Calculated properties

[rev-vdW-DF2] Cu(CH3CH(CH3)NC(CH2)NCH(CH3)CH3) adsorbed on Al/Cu-terminated η2-CuAl(001) (axes b < c < a): internal Cu-N bond length of the adsorbate = 1.99 angstrom